ReAl6 (Cmcm), antisite aluminum on the rhenium sublattice (Al_Re) / DFT (r2SCAN) / defect relaxation volume (112-site supercell) 3.0 Å³
iridium interstitial in amorphous Ta40W35Si25, relaxation started from the biggest holes in the network, averaged over sites / DFT (r2SCAN) (remark: this method missed its lab check; a learned potential made the glass; other atoms move most in some hops; the glass settled further at some sites; single hops understate the barrier to diffusion) / minimum migration energy for one hop 1.27 eV / saddle-point energy of the lowest-barrier hop relative to bulk Ir 0.80 eV
HfSiO4 in the amorphous state, one triplet O2 molecule / PBE0-D3(BJ) on r2SCAN+rVV10 geometries (remark: not checked against measurements; a learned potential made the glass; the search can miss sites where the gas takes an electron or reacts) / dissolution energy at the most favourable site (referenced to the free gas, negative for binding, 5-cell median) -0.22 eV
amorphous 3:1:2 indium-gallium-zinc oxide, O atom (bonded to 1 Ga and 3 Zn; 3.10 Å from the defect) at an O vacancy holding one H (charge +1; as H on metal; the missing O was bonded to 1 In, 1 Ga and 2 Zn; nearest metals Ga at 1.7 Å, In at 2.2 Å, Zn at 2.9 Å, Zn at 3.0 Å and Zn at 3.0 Å) / HSE06 on r2SCAN geometries (remark: such values missed their lab check; a learned potential made the glass; includes a lasting rearrangement of the glass) / ¹⁷O quadrupolar coupling constant C_Q -3.34 MHz
a 4-layer stack of WS2 in AbA BcB AbA BcB stacking, sites lettered from the bottom, anions in capitals, doped by two symmetric gates, carriers at 300 K, atoms held fixed / rev-vdW-DF2 with spin-orbit coupling (remark: not checked against measurements) / fraction of carriers in layer 1 from the bottom at a hole density of 3×10¹³ cm⁻² 0.16 / fraction of carriers in layer 2 from the bottom at a hole density of 3×10¹³ cm⁻² 0.35 / fraction of carriers in layer 3 from the bottom at a hole density of 3×10¹³ cm⁻² 0.31 / fraction of carriers in layer 4 from the bottom at a hole density of 3×10¹³ cm⁻² 0.18 / fraction of carriers in layer 1 from the bottom at a hole density of 1×10¹³ cm⁻² 0.12 / fraction of carriers in layer 2 from the bottom at a hole density of 1×10¹³ cm⁻² 0.41
amorphous In-Zn-O with In:Zn = 1:2, In atom (bonded to 6 O; 3.87 Å from the defect) at an O vacancy holding one H (charge +1; as H on metal; the missing O was bonded to 1 In and 3 Zn; nearest metals Zn at 1.6 Å, Zn at 2.3 Å, In at 2.3 Å, Zn at 2.9 Å and Zn at 3.6 Å) / DFT (r2SCAN) (remark: such values missed their lab check, which had only other elements; a learned potential made the glass; includes a lasting rearrangement of the glass) / ¹¹⁵In NMR quadrupolar coupling parameter C_Q -155 MHz / asymmetry parameter of the nuclear quadrupole interaction 0.76
amorphous InGaZnO4, Zn atom (bonded to 4 O and 1 H; to 4 O without the defect; 1.84 Å from the defect) at an O vacancy holding one H (charge -1; as H on metal; the missing O was bonded to 1 Ga and 3 Zn; nearest metals Zn at 1.8 Å, Zn at 1.9 Å, Zn at 2.0 Å, Ga at 3.0 Å and In at 3.3 Å) / LAK on r2SCAN geometries (remark: such values missed their lab check; a learned potential made the glass; it may ionize in a larger cell; metals trap two of the electrons, and in HSE06 such forms are almost never as stable as charge +1) / ⁶⁷Zn NMR quadrupolar coupling parameter C_Q 21.9 MHz
gas-phase ion-pair formation e⁻ + SiMe2(nBu) → SiMe(nBu)⁺ + CH3⁻ + e⁻ / ωB97M-V//ωB97X-D3(BJ) (remark: not checked against measurements) / minimum energy thermochemically required for the reaction at 0 K 9.71 eV
rutile-structured TiO2 with Gd-for-Ti and F-for-O substitutions (1 and 1, respectively, per 8-f.u. supercell), lowest-energy configuration in the search, zero-stress geometry, symmetry P1, a ≤ b along the parent rutile axes / DFT-PBEsol (remark: the same calculation in r2SCAN+rVV10 missed its lab check; the cell is polar, so this may be a frozen ferroelectric's response; undoped rutile TiO2 comes out much too soft) / soft-mode frequency (E ∥ a) 208 cm⁻¹ / soft-mode frequency ωs in the b direction 208 cm⁻¹ / soft phonon frequency for polarization along c 113 cm⁻¹ / ratio of the soft-mode dielectric strength to the ionic permittivity along a 0.24 / fraction of the b-axis ionic permittivity due to the soft mode 0.31 / relative weight of the soft mode in the phonon part of the permittivity (E ∥ c) 0.13
amorphous In-Ga oxide (In:Ga = 3:1), O atom (bonded to 4 In; 3.52 Å from the defect) at an O vacancy (charge +2; the missing O was bonded to 1 In and 2 Ga; nearest metals Ga at 2.1 Å, In at 2.3 Å, Ga at 2.8 Å, In at 3.4 Å and Ga at 3.4 Å) / LAK on r2SCAN geometries (remark: such values missed their lab check; a learned potential made the glass; includes a lasting rearrangement of the glass) / ¹⁷O quadrupolar coupling constant C_Q 3.58 MHz
CuAu-I AlGaAs2, silicon interstitial (Si_i), ordered alloy, chemical potentials referenced to the elemental phases / hybrid DFT (HSE06) (remark: a lower state may be missing; not checked against measurements) / E_form (EF at midgap) 3.97 eV / defect charge state q (EF at midgap) 2 e / formation energy (charge +2, Fermi level at VBM) 2.12 eV / formation energy (charge 0, Fermi level at VBM) 3.98 eV
cleavage of the CH3CHF–CH3 bond in gas-phase CH3CHFCH3, parent molecule: 2-fluoropropane / CCSD(T)//ωB97X-D3(BJ) (remark: not checked against measurements) / bond dissociation energy at 0 K 3.89 eV
Al_N in the TiN(001)/a-SiO2/TiN(001) stack with 1.7 excess O per nm², interface 1, 2.0 Å from the electrode's outermost plane, site with 5 Ti neighbours, 8.6×10¹³ per cm² / hybrid DFT (HSE06) (remark: one site in one model; the defect moves or rebonds away from this site) / net Bader charge of the Al atom 0.92 e
hydroxylated monoclinic ZrO2 (-111) surface with a bridging OH density of 4.5 nm⁻², reaction [C4H11O3P]* + Ru(tmm)(CO)3 → [C4H11O3P]Ru(tmm)(CO)2* + CO (Ru(tmm)(CO)3 = tricarbonyl(trimethylenemethane)ruthenium) at a full inhibitor layer of butylphosphonic acid (bound by BuPO3H2 + OH* → PC4H10O3* + H2O; 4.5 per nm²), less one molecule per cell,, A = 1.33 nm², P = 10 Pa / transition-state theory on ωB97M-V//r2SCAN+rVV10 (remark: not checked against measurements; from a constrained structure, not a true saddle; the reference layer relaxed to a lower form; with estimated vibrations) / Arrhenius Ea of the reaction from the adsorbed state at 250 °C 2.34 eV / base-10 logarithm of the unimolecular rate constant from the adsorbed state in s⁻¹ at 250 °C -9.3 / log10(k_rev/s⁻¹) at 250 °C 4.6 / log10 of the reaction probability per surface collision at 250 °C -21.5
conversion of hexafluoroacetylacetonate and HCOOH to hexafluoroacetylacetone (enol) and HCOO on iridium (111) (all species adsorbed), Hhfac: hexafluoroacetylacetone (enol), hfac: hexafluoroacetylacetonate / harmonic transition-state theory on rev-vdW-DF2 (remark: this method missed its lab check on barriers; a lower minimum lies just before the saddle) / base-10 logarithm of the per-site forward rate constant in s⁻¹ at 200 °C and unit coverages 13.0 / base-10 logarithm of the per-site forward rate constant in s⁻¹ at 300 °C and unit coverages 13.1 / base-10 logarithm of the per-site forward rate constant in s⁻¹ at 400 °C and unit coverages 13.1
interstitial atom of Te sitting inside the free-standing GaTe monolayer / dielectric-dependent range-separated hybrid r2SCAN / lowest-energy charge state for a mid-gap Fermi level 0.00 e / most positive stable charge state 1 e / minimum stable charge state -2 e
HF adsorbed on the clean anatase TiO2(101) surface, 0.86 intact molecules per nm² / r2SCAN+rVV10 (remark: not checked against measurements) / adsorption energy E_ads (negative = exothermic) -0.70 eV
Al3Ni2 (P-3m1), silicon-on-nickel substitution (Si_Ni) / r2SCAN + defect scattering theory (remark: not checked against measurements) / direction-averaged residual resistivity per atomic percent in the dilute limit 12.6 μΩ cm per at.% / residual resistivity increase per at.% of defects along [100], dilute limit 9.56 μΩ cm per at.% / specific residual resistivity along the c axis (dilute limit) 18.6 μΩ cm per at.%
the gas-phase reaction AsMe2(CF3) → AsMe2 + CF3 / ωB97M-V//PBE0-D3(BJ) / bond-breaking enthalpy at 298 K 286.3 kJ/mol / reaction Gibbs free energy at 298 K and 1 bar 232 kJ/mol / reaction Gibbs free energy at 500 K and 1 bar 195 kJ/mol / reaction Gibbs free energy at 700 K and 1 bar 159 kJ/mol
Ce:HfO2 in the non-polar Pbcn phase, 6.25% Ce on cation sites, -2% biaxial strain relative to the polar phase's (001) plane, lowest-energy orientation for this phase, one Hf30Ce2O64 SQS cell / DFT (LDA) (remark: not checked against measurements) / min(apc, bpc, cpc) 4.906 Å / intermediate pseudo-cubic cell parameter 5.096 Å / long-axis lattice parameter of the pseudocubic cell 5.640 Å
4H-SiC(0001), otherwise H-terminated, reaction H(g) + F* → HF(g) (abstraction by a radical) at a surface Si atom, neighbouring Si capped by H, 0.98 nm² simulation cell / rev-vdW-DF2//r2SCAN+rVV10 (remark: r2SCAN+rVV10 missed its lab check on barriers; its electronic state is in doubt) / surface reaction barrier from the adsorbed reactant, E_act 1.12 eV / TS energy vs. separated reactants 1.06 eV / energy barrier of the reverse surface reaction, from adsorbed products 0.73 eV / overall kinetic barrier for reaction and desorption (largest cumulative climb between any state and a later one) 1.12 eV
Li and Si co-doped wurtzite GaN (8.33% and 16.7% of cation sites, respectively), fully relaxed, single Ga36Si8Li4N48 SQS / r2SCAN+rVV10 / Q_Bader(Ga), mean 1.67 e / Q_Bader(Si), mean 3.15 e / Q_Bader(Li), mean 0.87 e / Q_Bader(N), mean -1.85 e
the gas-phase dissociative electron attachment e⁻ + SiF3O → SiF3 + O⁻ / r2SCAN-D4//ωB97X-D3(BJ) (remark: not checked against measurements) / minimum energy thermochemically required for the reaction at 0 K 3.44 eV
Si(100)-(2×1), with one Cl on each dimer atom, after replacing 1.7 Cl per nm² by F, reaction Cl(surface) + 1/2 F2(g) → F(surface) + 1/2 Cl2(g), 1.18 nm² cell / HSE06//r2SCAN+rVV10 (remark: r2SCAN+rVV10 missed its lab check on metals) / mean energy change of the reaction on going from zero to this coverage -2.13 eV
NH3 on θ-TaN(0001) with a full NH layer in place of the next N layer, 1.12 intact molecules per nm² / vdW-DF2 (remark: not checked against measurements; an idealized termination) / adsorption energy E_ads (negative = exothermic) -0.20 eV
reaction CH2I2⁺(g, rearranged) → CHI2⁺(g) + H(g) / ωB97M-V//ωB97X-D3(BJ) (remark: not checked against measurements) / 0 K dissociation energy 2.82 eV
gaseous GaMe(NMe2)2, name: bis(dimethylamido)(methyl)gallium / ωB97M-V//ωB97X-D3(BJ) / N 2p component of the MO emptied upon vertical ionization 77 % / H 1s component of the MO emptied upon vertical ionization 18 % / √⟨r²⟩ of the orbital emptied upon vertical ionization 2.3 Å
perovskite-phase SrTiO3 with Zr occupying 1 of the Ti sites in 4 formula units, (001) layer biaxially strained by 0%, P1 space group, pseudocubic a axis no longer than b / DFT (LDA) (remark: not checked against measurements; for one orientation of the dopants; its symmetry isn't settled) / a-axis length 3.908 Å / cell length b 3.908 Å / lattice parameter c 3.932 Å / volume per f.u. 60.06 Å³ / average inter-octahedral bond angle at the shared anions 165.4 deg / largest departure of a unit-cell angle from 90° 0.2 deg
amorphous In-Ga-Zn oxide (In:Ga:Zn = 10:1:1), In atom (bonded to 6 O at 2.15 to 2.27 Å), defect-free, quenched sample 1 / r2SCAN with semicore states (remark: such values missed their lab check, which had only other elements; a learned potential made the glass) / ¹¹⁵In NMR quadrupolar coupling parameter C_Q 114 MHz
adsorbed SiH3SiH2 on Mo(110) with preadsorbed (CH3)3CN at 1.7 per nm², 1.75 nm² of surface per periodic cell / RPBE//rev-vdW-DF2 (remark: the same calculation in rev-vdW-DF2 missed its lab check on clean surfaces; the clean surface's cell may differ in width) / change in adsorption energy relative to the clean surface (positive = weaker binding) 0.01 eV
one Ag atom on a substrate-free InSe single layer with an isolated Se vacancy in the uppermost Se plane / RPBE on r2SCAN+rVV10 geometries (remark: the same calculation in r2SCAN+rVV10 missed its lab check) / adsorption energy at the most stable site, relative to the isolated atom (positive = bound) 0.98 eV / ΔETS for atom permeation, referenced to the gas-phase atom 0.40 eV / energy of the most strongly bound site measured from the adatom state on the pristine sheet -0.73 eV / energy relative to an adatom on the pristine sheet at the transition state for passing through 0.65 eV
bare Ru(0001), reaction HfCl4 → HfCl3* + Cl* at a full inhibitor layer of pentanenitrile (bound by BuCN → C5H8N* + ½ H2; 2.5 per nm²), less one molecule per cell,, 1.57 nm² cell, gas at 10 Pa / transition-state theory on optB88-vdW//r2SCAN+rVV10 (remark: not checked against measurements; other bonds change too; with estimated vibrations) / Arrhenius Ea of the reaction from the adsorbed state at 250 °C 0.36 eV / base-10 logarithm of the unimolecular rate constant from the adsorbed state in s⁻¹ at 250 °C 9.7 / log10(k_rev/s⁻¹) at 250 °C 12.2 / log10(forward TOF / s⁻¹) at 250 °C, without the back reaction 4.1